An ordered monolayer of the carboxylic acid C7H6O2 (R-COOH → RCOO* + ½ H2, R = phenyl) on bare Pt(111) (3.75 molecules per nm², 1 per cell) was studied in BEEF-vdW on rev-vdW-DF2 geometries (remark: this kind of calculation missed its lab check; such changes were mostly too negative), where its change in work function on coating equals -1.92 eV. Within optB88-vdW on rev-vdW-DF2 geometries, an ordered monolayer of the sulfonic acid C4H10O3S (R-SO3H → RSO3* + ½ H2, R = butyl) on clean Ir(111) single-crystal surface (3.93 molecules per nm², 1 per cell) (remark: this kind of calculation missed its lab check; such changes were mostly too negative; noisy by about 0.05 eV) is found to have a change in work function on coating of -0.47 eV. Within rev-vdW-DF2, an ordered monolayer of the silanetriol C10H7F17O3Si (O-H* + R-Si(OH)3 → O-Si(OH)2R* + H2O, R = 1H,1H,2H,2H-perfluorodecyl) on hydroxylated rutile SnO2(110), with 4.7 terminal OH and 4.7 bridging OH per nm² (2.33 molecules per nm², 1 per cell) (remark: this kind of calculation missed its lab check; sensitive to the slab's thickness; such changes were mostly too negative; the silanes aren't cross-linked) is found to have a change in work function on coating (the step in the vacuum level, with no band bending) of 1.35 eV. Within optB88-vdW on rev-vdW-DF2 geometries, an ordered monolayer of the phosphonic acid C4H11O3P (R-PO(OH)2 → RPO3H* + ½ H2, R = butyl) on clean Ru(10-10) single-crystal surface (3.49 molecules per nm², 2 per cell) (remark: this kind of calculation missed its lab check; such changes were mostly too negative; noisy by about 0.05 eV) is found to have a change in work function on coating of -1.36 eV. Within BEEF-vdW on rev-vdW-DF2 geometries, an ordered monolayer of the alcohol C4H10O (R-OH → RO* + ½ H2, R = butyl) on clean Ni(111) single-crystal surface (4.81 molecules per nm², 1 per cell) (remark: this kind of calculation missed its lab check; such changes were mostly too negative) is found to have a change in work function on coating of -2.05 eV. Within optB88-vdW on rev-vdW-DF2 geometries, an ordered monolayer of the thiol C11H25NS (R-SH → RS* + ½ H2, R = 11-aminoundecyl) on clean RuAl(110) surface (5.32 molecules per nm², 2 per cell) (remark: this kind of calculation missed its lab check; r2SCAN+rVV10's magnetism here may be an artefact; such changes were mostly too negative; noisy by about 0.05 eV) is found to have a change in work function on coating of -0.70 eV. Within optB88-vdW on rev-vdW-DF2 geometries, an ordered monolayer of the aminosilane C14H16F17NSi (O-H* + R-SiMe2(NMe2) → O-SiMe2R* + HNMe2, R = 1H,1H,2H,2H-perfluorodecyl) on Si(111), with one OH on each top Si atom (3.13 molecules per nm², 2 per cell) (remark: this kind of calculation missed its lab check; such changes were mostly too negative) is found to have a change in work function on coating (the step in the vacuum level, with no band bending) of 0.74 eV. An ordered monolayer of the thiol C18H38S (R-SH → RS* + ½ H2, R = octadecyl) on clean NiAl(110) surface (4.33 molecules per nm², 1 per cell) was studied in rev-vdW-DF2 (remark: this kind of calculation missed its lab check; such changes were mostly too negative), where its change in work function on coating equals -1.67 eV.